compound & symmetry & system & method & result \\
\hline
trigonal CoSb$_2$O$_6$ & P321, #150 & 121Sb Mössbauer spectrum & r2SCAN meta-GGA & mean isomer shift against InSb 7.69 mm/s \\
tetragonal Mg$_4$Ag$_{15}$Sn & P4/mmm, #123 & - & r2SCAN meta-GGA & mean Bader charge (Mg) 1.57 e; mean Bader charge (Ag) -0.43 e; mean Bader charge (Sn) 0.24 e \\
Ca4Te2SeS & P2/m & - & r²SCAN+rVV10 & elastic constant (C44) 40.1 GPa; elastic constant (C55) 40.2 GPa; elastic constant (C66) 32.3 GPa; elastic constant (C15) -8.9 GPa; elastic constant (C25) 8.9 GPa; elastic constant (C35) 0.0 GPa \\
tetragonal SrMgGaSn$_2$ & I$\bar{4}$m2, #119 & - & r2SCAN meta-GGA & absorption of a small sphere in water (400 to 700 nm) 11 μm²/μm³; absorption of a small sphere in water (700 to 1350 nm) 5.3 μm²/μm³ \\
hexagonal YPdAs & P6$_3$mc, #186 & - & r2SCAN meta-GGA & interband ε2 (0.5 eV) 12; interband ε2 (0.75 eV) 2.7; interband ε2 (1 eV) 1.9; interband ε2 (1.25 eV) 3.3; interband ε2 (1.5 eV) 9.5; interband ε2 (2 eV) 27 \\
Ga4SnTe7 & Pc & - & r²SCAN+rVV10 & hole mass (at 5° from a) 0.32 m_e; hole mass (along b) 1.4 m_e; hole mass (at 5° from the normal to the ab plane) 3.5 m_e \\
CuAgGa & C2/m & - & r2SCAN meta-GGA & energy of formation -0.02 eV/atom \\
Sr2SnGe2 & P4/mbm & - & r2SCAN meta-GGA & mean Bader basin volume (Sr) 20.2 Å³; mean Bader basin volume (Sn) 36.7 Å³; mean Bader basin volume (Ge) 30.9 Å³ \\